Calculated properties

triclinic Cs2H2SSe in P-1, P-1 order with 0% unlike pairs by r²SCAN (remark: doubtful: a label or description may not fit the structure that was computed) → calculated energy gap 3.37 eV
trigonal ZnMg2CdS4 in P3m1 by GGA-PBEsol → hole conductivity effective mass (directional harmonic mean) 0.533 m_0, polycrystalline shear modulus in the Voigt-Reuss-Hill approximation 19.88 GPa, Young's modulus (Voigt–Reuss–Hill average) 53.96 GPa, elastic modulus C11 90.05 GPa, elastic modulus C12 50.91 GPa